* BAs (F-43m) with Se on 6.25% of the As sites (2.3×10²¹ cm⁻³), periodic array of neutral dopants, at the undoped r2SCAN lattice, no spin-orbit coupling: LAK on r²SCAN geometries (remark: not checked against measurements) Fermi level above the conduction band edge 0.409 eV
* Sn-doped GaP (F-43m, 3.9×10²⁰ cm⁻³, 1.56% of Ga sites substituted), periodic array of neutral dopants, at the undoped r2SCAN lattice, no spin-orbit coupling: LAK on r²SCAN geometries (remark: not checked against measurements; the sampled k-points may miss some valleys) Fermi level above the conduction band edge (undoped host with as many electrons in jellium) 0.138 eV
* MgZnO2 (Pmc21) with Si on 3.12% of the Zn sites (6.6×10²⁰ cm⁻³), ordered alloy, periodic array of neutral dopants, at the undoped r2SCAN lattice, no spin-orbit coupling: TASK on r²SCAN geometries (remark: not checked against measurements) Fermi level above the conduction band edge 1.036 eV
* S-doped InSb (F-43m, 4.5×10²⁰ cm⁻³, 3.12% of Sb sites substituted), periodic array of neutral dopants, at the undoped r2SCAN+rVV10 lattice, no spin-orbit coupling: LAK on r²SCAN geometries (remark: not checked against measurements) Fermi level above the conduction band edge (undoped host with as many electrons in rigid bands) 0.861 eV, density of states at the Fermi level (undoped host with as many electrons in rigid bands) 2.7e+21 per eV per cm³
* InAlP₂:S (space group P-4m2) with S substituting 3.12% of P, [S_P] = 6.8×10²⁰ cm⁻³, ordered alloy, periodic array of neutral dopants, at the undoped r2SCAN lattice, no spin-orbit coupling: TASK on r²SCAN geometries (remark: not checked against measurements; the band is ill-defined at some k-points; the sampled k-points may miss some valleys) Fermi level above the conduction band edge 0.142 eV
* GaP (F-43m) with Sn on 6.25% of the Ga sites (1.5×10²¹ cm⁻³), periodic array of neutral dopants, at the undoped r2SCAN lattice, no spin-orbit coupling: LAK on r²SCAN geometries (remark: not checked against measurements) Fermi level above the conduction band edge (undoped host with as many electrons in rigid bands) 0.308 eV, density of states at the Fermi level (undoped host with as many electrons in rigid bands) 9.9e+21 per eV per cm³
* InGaZnO₄:Si (R3m) at a doping concentration of 4.9×10²⁰ cm⁻³ (4% of Ga replaced), crystal with Ga and Zn in separate layers, periodic array of neutral dopants, at the undoped r2SCAN lattice, no spin-orbit coupling: LAK on r²SCAN geometries (remark: not checked against measurements) Fermi level above the conduction band edge (undoped host with as many electrons in rigid bands) 0.762 eV, density of states at the Fermi level (undoped host with as many electrons in rigid bands) 1.2e+21 per eV per cm³
* CdTe (F-43m) with I on 6.25% of the Te sites (9.0×10²⁰ cm⁻³), periodic array of neutral dopants, at the undoped r2SCAN+rVV10 lattice, no spin-orbit coupling: LAK on r²SCAN geometries (remark: not checked against measurements; the sampled k-points may miss some valleys) Fermi level above the conduction band edge (undoped host with as many electrons in jellium) 1.094 eV
* Al-substituted Zn₂SnO₄ (P₄₁₂₂) (3.12% Zn-site substitution, [Al] = 7.7×10²⁰ cm⁻³), periodic array of neutral dopants, site beside 6 O, at the undoped r2SCAN lattice, no spin-orbit coupling: TASK on r²SCAN geometries (remark: not checked against measurements) Fermi level above the conduction band edge (undoped host with as many electrons in rigid bands) 0.888 eV, density of states at the Fermi level (undoped host with as many electrons in rigid bands) 1.6e+21 per eV per cm³
* α-Ga₂O₃ (R-3c) with Ce at 6.25% of the Ga positions and a dopant density of 2.6 × 10²¹ /cm³, periodic array of neutral dopants, at the undoped r2SCAN lattice, no spin-orbit coupling: TASK on r²SCAN geometries (remark: not checked against measurements; dopant states pin the Fermi level, so the carrier count is an estimate) Fermi level above the conduction band edge (undoped host with as many electrons in rigid bands) 0.273 eV, density of states at the Fermi level (undoped host with as many electrons in rigid bands) 6e+20 per eV per cm³
* MgZnO2 (Pmc21) with Si on 6.25% of the Mg sites (1.3×10²¹ cm⁻³), ordered alloy, periodic array of neutral dopants, at the undoped r2SCAN lattice, no spin-orbit coupling: r²SCAN (remark: not checked against measurements) Fermi level above the conduction band edge 1.518 eV
* C2/m β-Ga₂O₃ with 2.5% Ta substitution on the Ga sublattice (9.5×10²⁰ dopants/cm³), periodic array of neutral dopants, site beside 6 O, at the undoped r2SCAN lattice, site symmetry m, no spin-orbit coupling: LAK on r²SCAN geometries (remark: not checked against measurements) Fermi level above the conduction band edge (undoped host with as many electrons in jellium) 1.026 eV
* bismuth-doped 4H-SiC (P6_3mc) with [Bi_C] = 7.6×10²⁰ cm⁻³ (1.56% of that sublattice), periodic array of neutral dopants, site beside 4 Si (hexagonal), at the undoped r2SCAN lattice, site symmetry 3m, no spin-orbit coupling: r²SCAN (remark: not checked against measurements; another form is close in energy, and other methods may prefer it) Fermi level above the conduction band edge (undoped host with as many electrons in jellium) 0.290 eV
* S-doped GaP (F-43m, 7.7×10²⁰ cm⁻³, 3.12% of P sites substituted), periodic array of neutral dopants, at the undoped r2SCAN lattice, no spin-orbit coupling: LAK on r²SCAN geometries (remark: not checked against measurements) Fermi level above the conduction band edge (undoped host with as many electrons in rigid bands) 0.212 eV, density of states at the Fermi level (undoped host with as many electrons in rigid bands) 5.9e+21 per eV per cm³
* sulfur-doped cubic BN (space group F-43m), 6.25% N-site substitution, 5.3×10²¹ cm⁻³, periodic array of neutral dopants, at the undoped r2SCAN lattice, no spin-orbit coupling: TASK on r²SCAN geometries (remark: not checked against measurements) Fermi level above the conduction band edge (undoped host with as many electrons in rigid bands) 1.193 eV, density of states at the Fermi level (undoped host with as many electrons in rigid bands) 7.5e+21 per eV per cm³
* InGaZnO4 (R3m) with Br on 1.56% of the O sites (7.7×10²⁰ cm⁻³), crystal with Ga and Zn in separate layers, periodic array of neutral dopants, site beside 1 Ga and 3 Zn, at the undoped r2SCAN lattice, no spin-orbit coupling: r²SCAN (remark: not checked against measurements) Fermi level above the conduction band edge (undoped host with as many electrons in rigid bands) 1.000 eV, density of states at the Fermi level (undoped host with as many electrons in rigid bands) 1.5e+21 per eV per cm³
* Zn₂SnO₄ (P₄₁₂₂) doped to 3.1×10²¹ cm⁻³ with Sb on the Zn sublattice (12.5% of sites), periodic array of neutral dopants, site beside 4 O, at the undoped r2SCAN lattice, site symmetry 2, no spin-orbit coupling: TASK on r²SCAN geometries (remark: not checked against measurements) Fermi level above the conduction band edge (undoped host with as many electrons in jellium) 1.843 eV
* Bi-doped ZnO (P63mc, 1.39% of Zn sites substituted, 5.9×10²⁰ cm⁻³), periodic array of neutral dopants, at the undoped r2SCAN lattice, no spin-orbit coupling: TASK on r²SCAN geometries (remark: not checked against measurements) Fermi level above the conduction band edge (undoped host with as many electrons in jellium) 0.793 eV
* BP (F-43m) with Si on 1.56% of the B sites (6.7×10²⁰ cm⁻³), periodic array of neutral dopants, at the undoped r2SCAN lattice, no spin-orbit coupling: HSE06 on r²SCAN geometries (remark: not checked against measurements) Fermi level above the conduction band edge 0.197 eV
* Cl:CdS in the wurtzite (P6₃mc) phase at [Cl] = 1.2×10²¹ cm⁻³ (6.25% of the S sites), periodic array of neutral dopants, at the undoped r2SCAN+rVV10 lattice, no spin-orbit coupling: LAK on r²SCAN geometries (remark: not checked against measurements) Fermi level above the conduction band edge (undoped host with as many electrons in rigid bands) 1.285 eV, density of states at the Fermi level (undoped host with as many electrons in rigid bands) 2.3e+21 per eV per cm³
* Se-doped GaSb (F-43m, 2.7×10²⁰ cm⁻³, 1.56% of Sb sites substituted), periodic array of neutral dopants, at the undoped r2SCAN+rVV10 lattice, no spin-orbit coupling: LAK on r²SCAN geometries (remark: not checked against measurements; the sampled k-points may miss some valleys) Fermi level above the conduction band edge (undoped host with as many electrons in jellium) 0.348 eV
* cubic BN (F-43m) with O on 6.25% of the N sites (5.3×10²¹ cm⁻³), periodic array of neutral dopants, at the undoped r2SCAN lattice, no spin-orbit coupling: TASK on r²SCAN geometries (remark: not checked against measurements) Fermi level above the conduction band edge (undoped host with as many electrons in rigid bands) 1.193 eV, density of states at the Fermi level (undoped host with as many electrons in rigid bands) 7.5e+21 per eV per cm³
* AlP (F-43m) with Te on 6.25% of the P sites (1.5×10²¹ cm⁻³), periodic array of neutral dopants, at the undoped r2SCAN lattice, no spin-orbit coupling: HSE06 on r²SCAN geometries (remark: not checked against measurements) Fermi level above the conduction band edge 0.491 eV
* MgZnO₂ (Pmc2₁) containing 6.6×10²⁰ cm⁻³ Cl dopants on O sites (Cl occupancy of 1.56% of the O sites), ordered alloy, periodic array of neutral dopants, site beside 2 Mg and 2 Zn, at the undoped r2SCAN lattice, site symmetry m, no spin-orbit coupling: TASK on r²SCAN geometries (remark: not checked against measurements; another form is close in energy, and other methods may prefer it) Fermi level above the conduction band edge 0.679 eV
* wurtzite-phase CdSe (P6_3mc) with an I concentration of 4.9×10²⁰ cm⁻³ (2.78% of the Se sites), periodic array of neutral dopants, at the undoped r2SCAN+rVV10 lattice, no spin-orbit coupling: HSE06 on r²SCAN geometries (remark: not checked against measurements) Fermi level above the conduction band edge (undoped host with as many electrons in jellium) 1.124 eV
* Br:CdS in the wurtzite (P6₃mc) phase at [Br] = 1.2×10²¹ cm⁻³ (6.25% of the S sites), periodic array of neutral dopants, at the undoped r2SCAN+rVV10 lattice, no spin-orbit coupling: LAK on r²SCAN geometries (remark: not checked against measurements) Fermi level above the conduction band edge 1.259 eV
* Zn₂SnO₄ (P₄₁₂₂) doped to 3.1×10²¹ cm⁻³ with Cl on the O sublattice (6.25% of sites), periodic array of neutral dopants, site beside 3 Zn and 1 Sn, at the undoped r2SCAN lattice, no spin-orbit coupling: r²SCAN (remark: not checked against measurements) Fermi level above the conduction band edge 1.852 eV
* hexagonal ZnO (P63mc) with Hf substituting for 6.25% of the Zn atoms (2.6×10²¹ cm⁻³), periodic array of neutral dopants, at the undoped r2SCAN lattice, site symmetry 3m, no spin-orbit coupling: r²SCAN (remark: not checked against measurements; another form is close in energy, and other methods may prefer it) Fermi level above the conduction band edge (undoped host with as many electrons in jellium) 2.436 eV
* Cl-doped CdTe (F-43m, 2.3×10²⁰ cm⁻³, 1.56% of Te sites substituted), periodic array of neutral dopants, at the undoped r2SCAN+rVV10 lattice, no spin-orbit coupling: TASK on r²SCAN geometries (remark: not checked against measurements) Fermi level above the conduction band edge (undoped host with as many electrons in rigid bands) 0.662 eV, density of states at the Fermi level (undoped host with as many electrons in rigid bands) 7.6e+20 per eV per cm³
* I-doped ZnSe (F-43m, 3.4×10²⁰ cm⁻³, 1.56% of Se sites substituted), periodic array of neutral dopants, at the undoped r2SCAN lattice, no spin-orbit coupling: TASK on r²SCAN geometries (remark: not checked against measurements) Fermi level above the conduction band edge (undoped host with as many electrons in rigid bands) 0.766 eV, density of states at the Fermi level (undoped host with as many electrons in rigid bands) 9.4e+20 per eV per cm³
* InGaZnO₄:W (R3m) at a doping concentration of 4.9×10²⁰ cm⁻³ (4% of Zn replaced), crystal with Ga and Zn in separate layers, periodic array of neutral dopants, at the undoped r2SCAN lattice, site symmetry 3m, no spin-orbit coupling: r²SCAN (remark: not checked against measurements) Fermi level above the conduction band edge 1.121 eV
* α-Ga₂O₃ (R-3c) with Ta at 3.12% of the Ga positions and a dopant density of 1.3 × 10²¹ /cm³, periodic array of neutral dopants, at the undoped r2SCAN lattice, site symmetry 1, no spin-orbit coupling: LAK on r²SCAN geometries (remark: not checked against measurements; another form is close in energy, and other methods may prefer it) Fermi level above the conduction band edge (undoped host with as many electrons in rigid bands) 1.258 eV, density of states at the Fermi level (undoped host with as many electrons in rigid bands) 2e+21 per eV per cm³